First-principles data

Within PBE+D3(BJ), Bi3InS3Se3 in R3m (+2% biaxial strain in the (001) plane) is found to have a mean electron mass of 0.20 m_e.
HfMoO5 in Pmn21 (at 2 GPa) was studied in GGA-PBE, where its mean electron mass equals 1.05 m_e.
anhydrous magnesium chloride in P42/mnm, No. 136 was studied in WC, where its mean electron mass equals 0.36 m_e.
ordered SrHf0.5Zr0.5O3 in I4/m, No. 87 was studied in GGA-PBE, where its mean electron mass equals 0.67 m_e.